First-principles data

Ba3 F2 Nb8 O11 (space group I4/mmm, no. 139)
functional: DFT (r2SCAN)
calculated bandgap energy: 0.00 eV

Ga1 K1 Mg15 Te32 Zn15 (space group P1, no. 1)
functional: HSEsol
calculated bandgap energy: 2.04 eV